Calculated properties

HSE06@PBE gives a two-dimensional crystal of PbBrI (R3m) (3-layer slab) (remark: doubtful) an ionization potential of 6.68 eV. DFT-PBE predicts that a (11-20) slab of BeGeAs<sub>2</sub> (R3m) (7.7 Å thin film) has an ionization potential of 4.99 eV. PW91 predicts that a two-dimensional crystal of In<sub>2</sub>SeS (P6<sub>3</sub>mc) (3-layer slab) (remark: doubtful) has an ionization potential of 5.60 eV. PBE+D3 predicts that the (010) surface of Al3AsSb2 (Imm2) (19.1 Å film) has an ionization potential of 4.84 eV. DFT-PBE predicts that a (100) slab of Sc<sub>2</sub>InN<sub>3</sub> (scandium indium nitride) (C2/m) (13.6 Å thin film) has an ionization potential of 3.93 eV. PBE+D3(BJ) predicts that a sheet of BiSbTe3 (R3m) (2 layers) (remark: doubtful) has an ionization potential of 4.83 eV. DFT-PBEsol gives a (010) slab of BaSnS<sub>2</sub> (barium tin sulfide) (P2<sub>1</sub>/c) (6.0 Å thin film) an ionization potential of 3.95 eV. DFT-PBEsol gives a (11-20) slab of AlGa<sub>3</sub>P<sub>3</sub>As (R3m) (5.8 Å thin film) an ionization potential of 5.38 eV. DFT (LDA) gives a two-dimensional crystal of BN (Fmm2) (1L) an ionization potential of 6.06 eV. PBEsol+D3 predicts that a two-dimensional crystal of Al<sub>4</sub>Te<sub>2</sub>SeS has an ionization potential of 5.63 eV. PBE+D3(BJ) gives a sheet of SnGeS2Se2 (Pm) (2 layers) (remark: doubtful) an ionization potential of 5.63 eV. WC gives the (110) surface of In2NP (Pmc21) (10.0 Å film) an ionization potential of 5.11 eV. DFT-PBE predicts that a (001) slab of rutile CrO<sub>2</sub> (P4<sub>2</sub>/mnm) (7.3 Å thin film) has an ionization potential of 6.43 eV. PBE+D3(BJ) gives a two-dimensional crystal of Sb<sub>2</sub>Te<sub>3</sub> (Pnma) (1L) an ionization potential of 4.79 eV. r2SCAN+rVV10 predicts that a two-dimensional crystal of I-WCu<sub>2</sub>S<sub>4</sub> (I-42m) (2-layer slab) has an ionization potential of 5.89 eV. PBE0@PBE predicts that a (11-20) slab of AlIn<sub>2</sub>P<sub>2</sub>As (P3m1) (8.3 Å thin film) has an ionization potential of 6.08 eV. rev-vdW-DF2 gives a (110) slab of chalcopyrite GaCuSe<sub>2</sub> (4.0 Å thin film) an ionization potential of 5.66 eV. DFT (LDA) gives the (110) surface of zinc-blende SnC (F-43m) (7.1 Å film, hydrogen-capped) an ionization potential of 4.67 eV. HSE06@PBE predicts that a (010) slab of HgZn<sub>5</sub>Te<sub>6</sub> (mercury zinc telluride) (Cm) (13.0 Å thin film) has an ionization potential of 5.53 eV. DFT (LDA) predicts that the (100) surface of AlGaAs2 (P-4m2) (10.2 Å film) has an ionization potential of 5.21 eV. DFT-PBE predicts that a (11-20) slab of alpha-GeTe (R3m) (6.3 Å thin film) has an ionization potential of 4.93 eV. DFT (LDA) gives a (11-20) slab of CdHg<sub>2</sub>S<sub>3</sub> (cadmium mercury sulfide) (P3m1) (4.2 Å thin film) an ionization potential of 5.95 eV. DFT-PBE gives the (11-20) surface of Zn2SSe (P3m1) (5.9 Å film) an ionization potential of 6.07 eV. DFT-PBE gives a (0001) slab of layered hexagonal AlN (6.3 Å thin film) an ionization potential of 5.41 eV. Experiment gives AlN (P63mc) an ionisation energy of 9.5 eV (air-exposed epitaxial film, unchanged after sputter and anneal, synchrotron ARUPS). PBEsol+D3 predicts that a (10-10) slab of 4H-ZnS (P6<sub>3</sub>mc) (13.3 Å thin film) has an ionization potential of 5.92 eV. Experiment gives ZnS (phase not stated) an ionisation energy of 7.6 eV. DFT-PBEsol gives a (11-20) slab of CaKCO<sub>3</sub>F (P-6m2) (10.2 Å thin film) an ionization potential of 5.78 eV. DFT-PBEsol predicts that the (11-20) surface of SnCdTe2 (R-3m) (8.7 Å film) has an ionization potential of 4.43 eV. DFT-r2SCAN gives a sheet of tetradymite-type Bi2SeTe2 (R-3m) (3 layers) an ionization potential of 5.28 eV. PBE+D3(BJ) predicts that a two-dimensional crystal of Bi<sub>2</sub>Sb<sub>2</sub>Se<sub>3</sub>Te<sub>3</sub> (Cm) (2-layer slab) (remark: doubtful) has an ionization potential of 5.49 eV. DFT-PBE gives a (11-20) slab of Ga<sub>2</sub>PSb (P3m1) (8.3 Å thin film) an ionization potential of 4.94 eV. LAK gives the (110) surface of Ga2SeS (Pmn21) (10.4 Å film) an ionization potential of 5.87 eV. LAK predicts that a (110) slab of InP (indium phosphide) (thickness of about 8 Å, with substitution of the outermost P by Sb) has an ionization potential of 4.36 eV.